At the DFT (PBEsol) level, cobalt incorporated on the iron sublattice (Co_Fe) in FePt2Ni [#123] (12.5% Co substitution) shows a DOS near E_F (about ±0.4 eV) of 0.990 states/eV per atom, a spin polarisation in the vicinity of the Fermi level of -49.56 %, a total magnetization of the cell of 36.2 μB and a maximum atom-resolved spin moment of 3.166 μB. According to HSE12s, silver incorporated on the platinum sublattice (Ag_Pt) (site 2 of 2) in La3IrPt2 [#12] (on 1 of 12 sublattice sites) has a DOS near E_F (about ±0.4 eV) of 0.522 states/eV per atom.